Calculated properties

Formula; Space group; Case; Theory; Remark; Result
AgGaSTe; #24; -; vdW-DF3-opt2; -; formation energy from the elements -0.36 eV per atom
KIrS2; #164; -; PBEsol; -; cell volume per atom 19.9 Å³/atom
CuAlSiO4; #74; -; HSE06; -; calculated energy gap 2.23 eV
V4Mo; #166; at 16 GPa; PET-OMAD-S (machine-learned potential); without LO-TO splitting; highest optical phonon frequency at Γ 295 cm-1